DFT results

HSE06 hybrid DFT predicts that KNdPdO3 [C2/m] (remark: 4f levels left out) has a calculated VBM–CBM gap of 2.31 eV. r2SCAN meta-GGA predicts that CuAl5 [Cmcm] (spin-orbit: if heavy) has an ω_log (r2SCAN, with any SOC correction) of 24.5 meV, a clean-limit λ_L (r2SCAN, SOC-corrected where applicable) of 31 nm, a coherence length ξ of the defect-free superconductor from r2SCAN, with any correction for spin-orbit interaction of 7886 nm and a λ⟨ω²⟩ (r2SCAN, with any SOC correction) of 291 meV². r²SCAN+rVV10 gives Zn3TeSe2 [Cc] a mass per unit volume of 5.50 g/cm^3, a signed distance to the hull of all other phases (positive above) of 14 meV per atom and an atomization energy per atom of 2.88 eV/atom. G0W0@r²SCAN gives rhombohedral YBiSe3 [R3m, rhombohedral] (start: r²SCAN) a lowest direct r2SCAN+G0W0 bandgap of 1.74 eV and a difference between the direct and fundamental band gaps (G0W0 from r2SCAN) of 0.00 eV. HSE06 hybrid DFT gives chalcopyrite AgInSe2 [I-42d, tetragonal] a ΔE_f of -0.55 eV/atom. Experiment gives it a formation enthalpy of -241.8 kJ/mol. r2SCAN meta-GGA gives the (01-15) facet of rhombohedral Ti8C2N3 [R-3m, rhombohedral] a surface formation energy of 2.60 J m-2. r²SCAN+rVV10 gives the (22-1) facet of monoclinic Tl4SiS4 [Cc, monoclinic] a surface formation energy of 0.30 J m-2. r2SCAN meta-GGA gives tetragonal Li2SrAg2 [P4/mmm, tetragonal] a current spin polarization P (majority minus minority) of 0.00 %, a minimum plasma energy ħω_p over all directions of 4.69 eV, an intraband plasma frequency maximised over crystal directions of 5.58 eV, a ρ_0λ of 16.3 10⁻¹⁶ Ω m², a best-axis ρλ product of 14.1 10⁻¹⁶ Ω m² and a resistivity times electron mean free path along the axis where the product is largest of 17.8 10⁻¹⁶ Ω m². HSE06 hybrid DFT gives tetragonal Zn2AsI [I-42d, tetragonal] a HSE06 differential Raman cross section per unit volume of the most intense peak above 50 cm⁻¹ of 1595.6 10⁻⁹ per cm and steradian, a total Raman dS/dΩ (HSE06, non-LO modes with ω > 50 cm⁻¹) of 4861.5 10⁻⁹ per cm and steradian, an integrated intensity of the strongest Raman mode normalized to the total spectral area, calculated with HSE06 of 33 % and a maximum phonon frequency ω_max at Γ (HSE06, no NAC) of 292 cm-1. r²SCAN, for the best-conducting or the mean polarisation predicts that monoclinic SrYPd [P2_1/c, monoclinic] (remark: above a zero of ε1 at 6.64 eV that is too damped to count) has an E_pl of the lowest plasmon mode (best-conducting or average polarization) of 9.72 eV. r2SCAN meta-GGA predicts that TaPtSi [Pnma] has a mass per unit volume of 14.84 g/cm^3, a signed distance to the hull of all other phases (positive above) of -33 meV per atom, an atomization energy per atom of 6.82 eV/atom and a DOS(E_F) of 0.49 per eV per atom. r2SCAN meta-GGA gives the (107) facet of orthorhombic Y3Zn4Si4 [Immm, orthorhombic] a surface formation energy of 1.12 J m-2. r2SCAN meta-GGA gives TiP-type HfP a calculated VBM–CBM gap of 0.00 eV. r2SCAN meta-GGA gives the (110) facet of cubic PdSbAs [P2_13, cubic] a work function φ of 4.56 eV. r2SCAN meta-GGA gives cubic Ca3Cu6Zn2 [Im-3m, cubic] a plasma frequency anisotropy ω_p,mid/ω_p,max along the principal axes of 1, a solar absorptance α_s (flat surface) of 29 %, a luminous transmittance in daylight (200 nm film) of 0.00 %, a LSPR quality factor −ε′/ε″ (λ = 555 nm) of 0.92, an optical reflectivity at a wavelength of 555 nm of 63 % and a reflectance difference between polarizations at 555 nm of 0 points. r²SCAN+rVV10 gives the (121) facet of orthorhombic Nb2CuSi2 [Immm, orthorhombic] a work function φ of 4.40 eV. Boltzmann equation in r²SCAN predicts that rhombohedral KZn4Sb3O12 [R3, rhombohedral] has a Wigner coherence term as a fraction of the total lattice thermal conductivity at 300 K (r2SCAN, Boltzmann transport) of 5.61 %, a ratio of maximum to minimum directional lattice thermal conductivity at 300 K from the Boltzmann transport equation with the r2SCAN functional of 1.14, a r2SCAN phonon thermal conductivity κ_ph in the direction of poorest heat conduction at 300 K of 5.07 W m-1 K-1, a r2SCAN Boltzmann-equation mean phonon linewidth relative to frequency at 300 K of 1.51 % and a r2SCAN BTE lattice thermal conductivity at 300 K, averaged over x, y and z of 5.30 W m-1 K-1. ensemble Monte Carlo (on r²SCAN's valleys corrected by HSE06) predicts that tetragonal ordered Ba0.8Sr0.2O [I4/m, tetragonal] has an electron mobility parallel to the electric field at 600 K (Monte Carlo) of 13 cm2/V·s, an ensemble-averaged electron energy at a field of 100 kV/cm and a lattice temperature of 600 K of 0.081 eV, a transient electron drift velocity averaged over the initial 50 nm at 100 kV/cm and 600 K of 0.12 10⁷ cm/s and a v_drift (electrons, F = 100 kV/cm, T = 600 K) of 0.13 10⁷ cm/s. r²SCAN, intrinsic part, bands filled at 300 K gives ScHf4C5 [R-3m] a r2SCAN spin Hall conductivity with spin polarization parallel to the spin current of 15 ħ/e S/cm and a spin Hall conductivity σ_SH from the r2SCAN meta-GGA of -323 ħ/e S/cm. r2SCAN meta-GGA predicts that monoclinic ordered In0.5GaAl0.5O3 [C2/c, monoclinic] has a G-modulus of 79 GPa and a modulus of elasticity of 207 GPa. G0W0@r²SCAN, with spin-orbit coupling where it matters, at 300 K gives kesterite Ag2ZnSiSe4 an electron DOS effective mass (G0W0) of 0.14 m₀. r2SCAN meta-GGA predicts that monoclinic BiIrO4 [P2_1/c, monoclinic] has a plasma frequency anisotropy ω_p,mid/ω_p,max along the principal axes of 0.68, a solar absorptance α_s (flat surface) of 62 %, a luminous transmittance in daylight (10 nm film) of 71 %, a LSPR quality factor −ε′/ε″ (λ = 633 nm) of 0.00, an optical reflectivity at a wavelength of 633 nm of 18 % and a reflectance difference between polarizations at 633 nm of 9 points. r²SCAN+rVV10 gives the (100) facet of orthorhombic Ga2Se2S [Imm2, orthorhombic] a surface formation energy of 0.54 J m-2. G0W0@r²SCAN, with spin-orbit coupling where it matters, at 300 K gives orthorhombic Sr2Ti3O8 [Cmmm, orthorhombic] an electron DOS effective mass (G0W0) of 1.69 m₀.